{"compound": "pristine Ta(110)", "system": "surface Ta atom (bonded to 10 Ta, and to 2 C and Mo of the adsorbate; 0.1 Å above the adsorbate-free surface's top heavy atom) beside the adsorbed product of the step Mo(CO)6 → Mo(CO)5* + CO*, coverage 0.81 per nm²", "method": "PBEsol ΔSCF on r2SCAN+rVV10 geometries", "remark": "its lab check passed, but had no case like this; the product may have lower forms", "Ta 4f7/2 core-level binding energy relative to E_F (calibrated against one experimental peak) [eV]": 22.27, "ΔBE(Ta 4f7/2) vs. the substrate peak [eV]": 0.70}
{"compound": "silicon", "system": "B–Ga complex (B_Si–Ga_Si), net spin 1 μB at charge -1 and 0 μB at charge -2", "method": "HSE06 + one-dimensional multiphonon theory", "remark": "the pair isn't bound at some charges; the carrier changes its orbital on the way; from an extrapolated curve; other routes probably dominate; such values missed their lab check badly, and real capture can be far faster", "direct multiphonon electron capture cross-section at room temperature, charge state -1 [cm²]": 3.4e-20, "direct multiphonon electron capture cross-section at 150 K, charge state -1 [cm²]": 4.9e-22, "direct multiphonon electron capture cross-section at 450 K, charge state -1 [cm²]": 3e-19, "electron capture coefficient C_n at room temperature by direct multiphonon capture, initial charge state -1 [cm³/s]": 7e-13, "thermal activation energy of σ_n near 300 K, electron capture at q = -1 [eV]": 0.15}
{"compound": "gallium zinc oxide (amorphous, 1 Ga per 1 Zn)", "system": "O atom (bonded to 1 Ga and 2 Zn; 3.99 Å from the defect) at an O vacancy holding one H (charge +1; as H on metal; the missing O was bonded to 2 Ga and 1 Zn; nearest metals Ga at 1.8 Å, Ga at 1.9 Å, Zn at 2.6 Å, Zn at 2.9 Å and Ga at 3.3 Å)", "method": "DFT-r2SCAN", "remark": "such values missed their lab check; a learned potential made the glass", "¹⁷O quadrupolar coupling constant C_Q [MHz]": 5.06, "asymmetry η_Q of the quadrupole coupling tensor": 0.53}
{"compound": "gas-phase dissociative ionization e⁻ + Zr(NMe2)4 → Zr(NMe2)3 + NMe2⁺ (rearranged) + 2 e⁻", "method": "PBE0-D3(BJ)//ωB97X-D3(BJ)", "remark": "not checked against measurements", "thermochemical threshold E_th(0 K) [eV]": 9.52}
{"compound": "third transition state for Ta–O bond cleavage in TaO(OH)₂-OTaO(OH)₂ (Ta₂O₅ cluster model) by H₃PO₄ in water", "system": "1 further explicit water, etchant at 1 mol/L, a path on which the metal first binds the new group; at this point: Ta-O breaks", "method": "B3LYP-D4/C-PCM", "interatomic distance r(Ta-O) for the bond to the departing group [Å]": 3.177, "unsigned wavenumber of the imaginary mode [1/cm]": 77}
{"compound": "HZO", "space_group": "Pc", "system": "Al–vacancy complex (Al_Zr–V_O), polar orthorhombic phase, Hf and Zr in alternate (001) planes, charge 0, spin 1/2, on the O site with 2 Hf and 2 Zr at a mean 2.19 Å, about C1 symmetry, nucleus: Al with 6 O at 1.90 to 2.14 Å, part of the defect, 3.8 Å from the atom with the most spin", "method": "DFT-HSE06", "aluminum-27 nuclear quadrupole coupling eQV_zz/h [MHz]": -4.21, "asymmetry of the EFG tensor": 0.78, "Voronoi spin population of the atom [electrons]": 0.002}
{"compound": "wurtzite-phase Al₀.₆₇Sc₀.₃₃N(0001) layer between two platinum (111) contacts held at the same potential", "system": "8 cation planes thick, ordered alloy with zigzag chains of the rarer cation, fcc Pt strained to fit the film, single domain, with 1/3 O added for each outermost cation at its top interface, at the top electrode", "method": "TASK on r2SCAN+rVV10 geometries", "remark": "the same calculation in r2SCAN+rVV10 missed its lab check; an interface reacted; includes any change in the interface's bonding", "change in electron barrier height on polarisation reversal (pointing away from the electrode minus towards it) [eV]": 0.63}
{"compound": "gas-phase ligand exchange W((CH3)3CN)2(N(CH3)2)2 + AlH3 → WH((CH3)3CN)2(N(CH3)2) + AlH2(N(CH3)2)", "method": "PW6B95-D3(BJ)//ωB97X-D3(BJ)", "remark": "not checked against measurements", "enthalpy of reaction at 298 K [kJ mol⁻¹]": -34.9}
{"compound": "Ge(100)-(2×1), with one H on each dimer atom", "system": "band of the twist of CH2 bonded to C and N (one mode per cell) at the reacting site after the step Ge-H* + Hf(NEtMe)4 → Ge-NEtMe* + HfH(NEtMe)3, 1.3 nm² cell", "method": "r2SCAN+rVV10", "remark": "not checked against measurements; the product may have lower forms", "I_IR per cell (E ⊥ surface) [km/mol]": 0.1}
{"compound": "intermediate of the gas-phase ligand exchange ScCp2Cl + Zn(C2H5)2 → Sc(C2H5)Cp2 + Zn(C2H5)Cl", "system": "singlet, with both the old and the new bonds, off the path", "method": "ωB97X-D3(BJ)", "entropy minus the summed entropies of the isolated reactants, all at 1 bar and 298 K [J/(mol K)]": -213.6, "Hirshfeld group charge Q of the atoms originating from the first reactant [e]": -0.02}
{"compound": "rutile SnO₂(110) hydroxylated to 4.7 terminal OH and 4.7 bridging OH per nm²", "system": "surface Sn atom (bonded to 5 O, and to O of the adsorbate; 1.9 Å below the adsorbate-free surface's top heavy atom) beside the adsorbed product of the step OH* + EtOH → OEt* + H2O, coverage 0.78 per nm²", "method": "PBEsol ΔSCF on r2SCAN+rVV10 geometries", "remark": "its lab check passed, but had no case like this; the product may have lower forms", "ΔBE(Sn 3d5/2) vs. the substrate peak [eV]": 0.02}
{"compound": "BSG (Si₃₀B₈O₇₂, B:Si = 4:15)", "system": "reaction B-O + H2 → B-H + H-O of one molecule with one B-O bond, mean over 3 typical bonds", "method": "PBE0-D3(BJ) on r2SCAN+rVV10 geometries", "remark": "the same calculation in r2SCAN+rVV10 missed its lab check on reaction energies; the glass is a bond-switching model; at some sites the attacked bond doesn't fully break", "energy change on reaction, starting from the free gas and the gas-free glass (negative when favoured) [eV]": 0.89}
{"compound": "N out-diffusion at the Co/Si-terminated CoSi(100) surface", "system": "the most weakly bound atom of an adsorbed layer of 10.3 N atoms/nm² (8 per cell), with the others left on the surface, from its most stable site up to 2.15 Å deep to that on the surface", "method": "r2SCAN+rVV10 on rescaled rev-vdW-DF2 geometries", "remark": "not checked against measurements; the slab may have a lower magnetic state; metastable, as a structure with a displaced host atom lies lower; a whole plane shifted sideways, so it may depend on the slab's size; the saddle leads to a state with a displaced host atom; not the effective barrier, as the route passes a lower minimum that would trap the atom", "saddle-point energy relative to the initial site, ZPE not included [eV]": 0.35}
{"compound": "SrTiO₃ in non-crystalline form", "system": "reaction Ti-O + HF → Ti-F + H-O of one molecule with one Ti-O bond, at one 1.8 Å bond picked for a low transition state, with the attacked Ti bonded to 5 O, and the leaving O to 1 Ti and 3 Sr at angles of 100°, 100° and 106° to the bond, in the product", "method": "r2SCAN+rVV10", "remark": "a learned potential made the glass; other bonds change too; the molecule falls apart with no barrier; the attacked bond doesn't fully break", "d(Ti–O) between the attacked and leaving atoms [Å]": 1.99, "separation between the Ti under attack and the incoming molecule's F [Å]": 2.29, "separation between the incoming molecule's F and the transferred H [Å]": 3.19, "distance between the leaving O and the transferred H [Å]": 0.97}
{"compound": "originally bare ZrN(100) in which 7.2 N per nm² were replaced by 2 O apiece", "system": "reaction N(surface) + O2(g) → 2 O(surface) + 1/2 N2(g), 0.84 nm² cell", "method": "r2SCAN+rVV10", "remark": "not checked against measurements; a rebuilt layer, which a real surface needn't reach", "mean reaction energy between zero coverage and this coverage [eV]": -6.99}
{"compound": "surfaceward diffusion of N at RhSi(011) with the MnP structure (Si termination)", "system": "axes b < a < c, the most weakly bound atom of an adsorbed layer of 5.1 N atoms/nm² (4 per cell), with the others left on the surface, from its most stable site up to 2.15 Å deep to that on the surface", "method": "BEEF-vdW + harmonic transition-state theory on rescaled rev-vdW-DF2 geometries and vibrations", "remark": "not checked against measurements; the saddle leads to a state with another adatom moved", "log₁₀ rate constant (s⁻¹) at 200 °C": 2.4, "log₁₀ rate constant (s⁻¹) at 300 °C": 4.3, "log₁₀ rate constant (s⁻¹) at 400 °C": 5.6}
{"compound": "inward diffusion of C at the N-terminated ε-TaN(10-11) surface", "system": "1.2 C atoms/nm², from its most stable site on the surface to that up to 2.15 Å deep", "method": "rev-vdW-DF2", "remark": "not checked against measurements; rough, as the saddle is mainly a motion of other atoms", "barrier zero-point correction ΔZPE [eV]": 0, "frequency factor at 300 °C [s⁻¹]": 6.1e+12}
{"compound": "magnesium- and tungsten-codoped HfO₂, space group Pbcn (No. 60), cation-site fractions 3.12% Mg and 3.12% W", "system": "stress-free, one quasi-random Hf30MgWO64 cell", "method": "DFT (LDA)", "remark": "not checked against measurements", "smallest pseudocubic lattice constant [Å]": 4.868, "middle pseudocubic lattice parameter [Å]": 5.141, "pseudocubic long-axis length [Å]": 5.641}
{"compound": "am-Ga₂O₃", "system": "O atom (neighbours Ga at 1.87 Å (which has 4 O), Ga at 1.90 Å (5 O), Ga at 1.96 Å (4 O); 2.37 Å from the defect) at interstitial H (charge -1; as H on metal; nearest metals Ga at 1.7 Å, Ga at 1.9 Å, Ga at 2.8 Å, Ga at 3.2 Å and Ga at 3.3 Å)", "method": "DFT-r2SCAN", "remark": "such values missed their lab check; a learned potential made the glass; usually not the lowest form at this charge", "¹⁷O quadrupolar coupling constant C_Q [MHz]": 4.30, "asymmetry η_Q of the quadrupole coupling tensor": 0.47}
{"compound": "Si on Ga's site with added H near the interface of pseudomorphic Al0.25Ga0.75N on GaN(0001)", "system": "4.2 Å into the Al0.25Ga0.75N from interface 1, the Ga face, (0001), of GaN against Al0.25Ga0.75N", "method": "DFT-HSE06", "remark": "one site in one model; not checked against measurements", "binding energy (positive if bound) relative to interstitial H 5.0 Å into the Al0.25Ga0.75N (Fermi level at the CBM of GaN) [eV]": 0.64}
{"compound": "freestanding (100)-oriented ZrO₂ thin film 6 cation layers thick, cut from the ferroelectric orthorhombic Pca2_1 phase", "system": "polar axis c, 1×2 cell, bare, doped with 1 Ti for Zr per 51 Å² cell, dopants in the middle layers", "method": "r2SCAN+rVV10", "remark": "not checked against measurements; includes the doped film's leaving its phase", "mean doping-induced bond-vector change in cation layer 1 from the surface, averaged over both faces [Å]": 0.26, "mean doping-induced bond-vector change in cation layer 2 from the surface, averaged over both faces [Å]": 0.39, "mean doping-induced bond-vector change in cation layer 3 from the surface, averaged over both faces [Å]": 0.44}
{"compound": "HfSSe (S-Hf-Se upward) stacked on GaSe in the AbbA BcA configuration", "system": "sites lettered from the bottom, anions in capitals, strained to a common lattice", "method": "DFT (LDA)", "remark": "not checked against measurements", "perpendicular distance between facing atomic planes of neighbouring layers [Å]": 2.972, "electrostatic potential step Δφ across the slab (vacuum above minus below) [mV]": -98.8, "interlayer shear mode frequency in the rigid-layer approximation [1/cm]": 14.2, "rigid-layer compressional mode frequency [1/cm]": 29.1}
{"compound": "BP–WSSe bilayer in AbA Ba stacking, with BP on the Se face of WSSe (S-W-Se from the bottom)", "system": "sites lettered from the bottom, anions in capitals, strained to a common lattice", "method": "rev-vdW-DF2", "remark": "not checked against measurements", "electrostatic potential step Δφ across the slab (vacuum above minus below) [mV]": 790.3, "interlayer shear mode frequency in the rigid-layer approximation [1/cm]": 12.6, "rigid-layer compressional mode frequency [1/cm]": 52.0}
{"compound": "aluminum nitride", "system": "O–Sc complex (O_N–Sc_Al), in its lowest form at each charge", "method": "DD-r2SCAN", "remark": "not checked against measurements", "lowest diagonal component of the elastic dipole tensor in its principal axes, for charge state +1 and a Fermi level at the valence band edge (positive if it swells the crystal) [eV]": 4.8, "median eigenvalue of P_ij for q = +1 and E_F = E_v (positive = lattice expansion) [eV]": 7.4, "highest principal component of the elastic dipole tensor, P_max (charge state +1, Fermi level at the valence band maximum, positive for expansion of the host) [eV]": 10.1}
{"compound": "the gas-phase protolysis In(CH3O)F2 + CH3OH → In(CH3O)2F + HF", "method": "r2SCAN-D4//ωB97X-D3(BJ)", "enthalpy of reaction at 298 K [kJ mol⁻¹]": 27.7}
{"compound": "amorphous ZrF₄ (a-ZrF₄)", "system": "ligand transfer F* + AlCl(CH3)2 → Cl* + AlF(CH3)2, which hands Cl to a top Zr atom (originally bonded to 6 F), 1.39 nm² cell", "method": "rev-vdW-DF2//r2SCAN+rVV10", "remark": "r2SCAN+rVV10 missed its lab check on barriers; a higher saddle may lie on the way; a lower path may exist; a more strongly bound state lies off this path; one site of one small amorphous model", "effective activation energy E_a,eff (largest uphill climb from any state to a later one, desorption included) [eV]": 1.32}
{"compound": "elementary step WOCl₄* → WOCl₃* + Cl* on the Si termination of tetragonal WSi₂(112) at 18.5 nm⁻² W precoverage", "system": "1.24 nm² cell", "method": "harmonic transition-state theory on RPBE//rev-vdW-DF2", "remark": "an adsorbed state may be short-lived; it may split as it lands; the layer is metastable; may be too fast, as any rise to the separated fragments isn't counted; further bonds break past the saddle", "log10 of the rate constant of the forward reaction in s⁻¹ at 200 °C": 13.0, "log10 of the rate constant of the forward reaction in s⁻¹ at 300 °C": 13.1, "log10 of the rate constant of the forward reaction in s⁻¹ at 400 °C": 13.1}
{"compound": "monoclinic zirconium dioxide", "system": "substitutional As impurity at the Zr site (As_Zr), net spin 1 μB at charge -2 and 0 μB at charge -3", "method": "DD-r2SCAN", "remark": "one charge is never the lowest (negative U); the same atoms are lower as another defect", "offset ΔQ of the potential energy curve minima for charge states -2 and -3 [amu^½ Å]": 3.21, "maximum displacement of any atom between the q = -2 and q = -3 geometries [Å]": 0.23}
{"compound": "4H-silicon carbide", "system": "As–Mg complex (As_Si–Mg_Si), 4H polytype, charge +1, spin 1, on the hexagonal site of Si and the quasi-cubic site of Si, about Cs symmetry, nucleus: Si with 4 C at 1.85 to 1.88 Å, 1.85 Å from the atom with the most spin, mean of 2 alike", "method": "PBEsol on HSE06 geometries", "Voronoi spin population of the atom [electrons]": 0.009}
{"compound": "α-aluminum oxide", "system": "substitutional Ta impurity at the Al site (Ta_Al), net spin 3 μB at charge -1 and 2 μB at charge -2", "method": "HISS", "remark": "such values missed their lab check", "vertical photoionisation energy for electron release from charge state -2 [eV]": 3.30, "vertical emission energy for radiative capture of a hole by the defect in charge state -2 [eV]": 6.14}
{"compound": "hexagonal niobium disilicide", "space_group": "P6₂22", "system": "vacancy-mediated Zr diffusion, on Nb's site, paired with a vacancy of Nb", "method": "RPBE on r2SCAN geometries", "remark": "not checked against measurements; an upper bound; activation energies built on it missed their lab check", "E_m along [001] [eV]": 4.65, "upper bound on the migration barrier for three-dimensional diffusion [eV]": 4.87, "peak energy of the highest impurity–vacancy exchange step, measured from the most strongly bound impurity–vacancy pair [eV]": 3.76}
{"compound": "gaseous Ta(CF3)Cl4", "system": "name: tetrachloro(trifluoromethyl)tantalum", "method": "G0W0@ωB97X-D3(BJ)//ωB97X-D3(BJ)", "remark": "not checked against measurements", "E_B of occupied level 1 (numbered from the HOMO, degenerate levels grouped) [eV]": 11.3, "E_B of occupied level 2 (numbered from the HOMO, degenerate levels grouped) [eV]": 12.0, "E_B of occupied level 3 (numbered from the HOMO, degenerate levels grouped) [eV]": 12.3, "E_B of occupied level 4 (numbered from the HOMO, degenerate levels grouped) [eV]": 12.6, "E_B of occupied level 5 (numbered from the HOMO, degenerate levels grouped) [eV]": 13.1, "E_B of occupied level 6 (numbered from the HOMO, degenerate levels grouped) [eV]": 13.1}